Simulation summary

Task: estimate the GGA-PBEsol result for CaYPdAg (F-43m).
Answer: Debye temperature from elastic wave velocities 246.1 K

Q: What does r²SCAN give for MgCd7SSe7 (P3m1) ((0001) in-plane biaxial strain of -0.5%)?
A: The volume per atom is 27.9 Å³/atom.